Simulation summary

TiGeO4 in P21, 2 + 2 superlattice | PBEsol (remark: doubtful) | CBM effective mass: 2.65 m_e
HfSnPb in Amm2, superlattice, 1/1 stacking | PET-MAD-S 1.6 (machine-learned potential) | GH: 24.88 GPa | E_Hill: 67.52 GPa | ω_max(Γ) of the simulation cell: 147.0 1/cm | Poisson's ratio (Hill): 0.357 | longitudinal sound velocity vl (polycrystalline): 3.093 km/s | transverse acoustic velocity vT in polycrystalline form: 1.458 km/s
AgInSe2 in R3m | r²SCAN | E_f: -0.45 eV per atom; vs lab value: AgInSe2 (I-42d): formation enthalpy = -241.8 kJ/mol
ZrSeS in R3m, superlattice, 4/4 stacking | r²SCAN+rVV10 | crystallographic density Dx: 4.563 g/cm³ | mean nearest-neighbor separation: 2.619 angstrom | unit cell dimension a: 3.735 angstrom | length of lattice vector c: 73.13 angstrom | average distance d_avg from S to the 3 nearest atoms: 2.571 angstrom | average distance d_avg from Se to the 3 nearest atoms: 2.689 angstrom